Simulation summary

We ran GGA-PBEsol on the Sc2Co3Al(10-10) surface (P63/mmc) (8.7 Å slab) and found that its mean distance to the nearest neighbour is 2.445 Å, its distance between the film's outermost nuclei is 7.295 Å and its shortest distance between two atoms is 2.223 Å.